First-principles data

Ac2NOBr (space group P3m1) by HSE → theoretical band gap 2.60 eV
spinel In2CdO4 (space group Fd-3m), -2.4% biaxial strain in the (111) plane by HSE (remark: without LO-TO splitting) → top optical phonon 635 cm-1
cadmium mercury selenide (Cd3HgSe4) (space group Pm-3m) by GGA-PBEsol → theoretical band gap 0.00 eV
TaCu intermetallic (space group Cmmm), on the lattice of TaAl by HSE → theoretical band gap 0.00 eV
TiCu2Ir intermetallic (space group Fm-3m) by GGA-PBEsol (remark: doubtful: the cell is unstable against strain in DFT) → elastic constant C11 85.46 GPa, elastic constant C12 274.9 GPa, elastic constant C44 110.6 GPa
cesium lanthanum silver bromide (Cs2LaAgBr6) (space group Fm-3m) by GGA-PBEsol → lowest optical phonon at the zone centre (negative if imaginary) -25.20 cm⁻¹, mean electronic relative permittivity 3.669, long-wavelength refractive index (mean over directions) 1.915, birefringence (extraordinary less ordinary index) 0.000
MnCo (space group Pm-3m), +3.6% biaxial strain in the (110) plane by HSE → density of states within about 0.2 eV of the Fermi level 0.427 states/eV per atom, spin polarisation near the Fermi level -41.94 %, largest spin moment on one atom 4.012 μB
stannite HgCu2GeS4 (space group I-42m), +1% biaxial strain in the (110) plane, other dimensions held by PET-OMAD-S (machine-learned potential) → energy relative to the unstrained cell 2.070 meV/atom, mean in-plane stress, positive in tension 1.659 GPa